optB86b-vdW gives L11 NiCu (remark: doubtful) a magnetic moment of 0.00 μB/atom.

DFT (r2SCAN) gives tetragonal FeCu2SiS4 (I-42m) (remark: not the ground state) a magnetic moment of 0.50 μB/atom.

vdW-DF gives orthorhombic PtFe3B2 (Fmm2) a magnetic moment of 1.13 μB/atom.

hybrid DFT (HSE06) gives AgMnO2 (C2/m) (+1% biaxial strain in the (100) plane) (remark: not the ground state) a magnetic moment of 1.00 μB/atom.

DFT (PBEsol) gives LaCo2Ga2B (P4/mmm) (+2.25% shear strain between [100] and [001]) a magnetic moment of 0.23 μB/atom.

WC gives tetragonal Fe2ErSi2 (I4/mmm) (-1% biaxial strain in the (001) plane) a magnetic moment of 0.41 μB/atom.

rVV10 gives cubic PdFe4Cr (F-43m) (remark: doubtful) a magnetic moment of 0.99 μB/atom.

PBEsol+SOC gives hexagonal Sn2InFe3 (P6/mmm) (remark: not the ground state) a magnetic moment of 0.85 μB/atom.